Calculated properties

We ran r2SCAN+rVV10 on NaCl-type CdS(1 0 0) and found that its surface energy is 0.55 J/m².
We ran r2SCAN on BaH₂O(0 1 1) (Pnma, no. 62) and found that its surface energy is 0.39 J/m².
When SSiTe(1 0 0) (P1̄, no. 2) is calculated with r2SCAN, the surface energy is 0.04 J/m².
We ran r2SCAN on cubic antiperovskite Mg₃NSb(3 1 0) and found that its surface energy is 1.09 J/m².
We ran r2SCAN on Au₈S₆Sn(1 1 0) (Pna2₁, no. 33) (remark: perhaps lowered by a distortion) and found that its surface energy is 0.31 J/m².
When CuGaSr₂(0001) (R3m, no. 160) is calculated with r2SCAN, the surface energy is 0.24 J/m².
We ran r2SCAN on the (001) surface of GaZrSe (P4/nmm) and found that its surface energy is 0.33 J/m².
We ran r2SCAN+rVV10 on monoclinic N₂O₄(1 0 0) (P2₁/c, no. 14) and found that its surface energy is 0.10 J/m².
We ran r2SCAN+rVV10 on Bi₃NbO₉Ti(1 1 2) (P2₁, no. 4) and found that its surface energy is 1.06 J/m².
When AuGaS₃Zn(0 1 0) (Cm, no. 8) is calculated with r2SCAN+rVV10, the surface energy is 0.44 J/m².
When BPSi₂(3 2 0) (Pna2₁, no. 33) is calculated with r2SCAN (remark: may be polar), the surface energy is 1.55 J/m².
We ran r2SCAN on Ca₅O₁₅Ta₄(101̄6) (P3̄c1, no. 165) and found that its surface energy is 1.06 J/m².